DFT results

Calculations on Ge1 Hf3 Si2 Ta3 (No. 189) with DFT (PBEsol) yield an E_f of -0.6 eV per atom.

Calculations on Ca3Ag2AsP3 (Cm) with DFT (LDA) yield an E_f of -0.7 eV per atom.

Calculations on Cl1 I2 Li3 (No. 44) with DFT (r2SCAN) yield an E_f of -1.7 eV per atom.

With DFT (PBEsol), we obtain for Hg1 Mg1 Se4 Sn2 (No. 74) (Imma order with 62% unlike pairs) an E_f of -0.5 eV per atom.

Calculations on Al1 Ir1 Rh1 Ti1 (No. 119) with DFT (r2SCAN) yield an E_f of -1.1 eV per atom.

Calculations on Ca1 Cu4 P2 (No. 166) with PET-MAD-S 1.6 (machine-learned potential) yield an E_f of -0.5 eV per atom.

Calculations on Hf3SnS5Se3 (P3m1) with r2SCAN+rVV10 yield an E_f of -1.5 eV per atom.

Calculations on V3FeCo4 (I4/mmm) with MACE-MPA-0 (machine-learned potential) yield an E_f of -0.1 eV per atom.